DFT results

Q: What does r²SCAN+rVV10 give for one Ar atom in GeO2 (amorphous) (at one cell's bottleneck, in a ring of 7 Ge and 7 O atoms, centred 2.11 Å from the nearest atom of the undisturbed glass, closest contact Ar to O 2.73 Å, at the transition state) (remark: a learned potential made the glass)?
A: The argon partial charge from Bader analysis is -0.01 e, the maximum displacement magnitude among the glass matrix atoms is 0.69 Å and the host strain energy is 0.47 eV.